First-principles data

| crystal | symmetry | system | method | remark | volume per atom [Å³ per atom] |
|---|---|---|---|---|---|
| TiMo2Si2C5 | P3m1 | - | PET-MAD-S 1.6 (machine-learned potential) | - | 11.8 |
| Rh₂LaSi₂N | I4/mmm | +4.5% biaxial strain in the (100) plane | PET-OMAD-S (machine-learned potential) | - | 16.1 |
| Sn₂Si₃C₃ | Pm | -0.5% biaxial strain in the (100) plane | PET-MAD-S 1.6 (machine-learned potential) | - | 15.6 |
| CdAg₂Ce | Fm-3m | - | DFT-r2SCAN | doubtful | 22.7 |
| ordered Sn₀.₁₂₅Ge₀.₂₅Si₀.₆₂₅ | Pmm2 | -1.2% biaxial strain in the (100) plane | DFT-r2SCAN | - | 22.0 |
| ZnNiY₂Si₂ | Pmm2 | at 5 GPa | PET-OMat-S (machine-learned potential) | doubtful: it relaxed to a cell whose proportions differ from the given one's by over 8% | 17.7 |
| SnV₄Zr₄Ge₃ | I4mm | - | HSE12s | - | 17.3 |
| GaZnAuSr | R3m | - | WC | - | 23.0 |